## monoclinic GdRhCl6 (C2)
r²SCAN+rVV10 results
electron band mass: 2.70 m_0

## Sn5Bi (P6/mmm)
r2SCAN results
energy width ΔE of the hyperbolic window: 0.00 eV
average interband dielectric loss factor ε″ over the 800–2500 nm band: 43

## Ca3Np2PuN6 (C2/m)
r2SCAN results
on-site magnetic moment m_Np: 2.58 μB
on-site magnetic moment m_Pu: 3.92 μB

## Sc2TiAl (P4/mmm)
r2SCAN results
absolute value of the nuclear quadrupole coupling constant of titanium: 17.0 MHz
highest-frequency Ti NQR line: 3.64 MHz
Vzz at the Al nucleus: -0.22 ×10²¹ V/m²
Al quadrupolar asymmetry parameter ηQ: 0.00
absolute value of the nuclear quadrupole coupling constant of aluminum: 0.769 MHz
highest-frequency Al NQR line: 0.231 MHz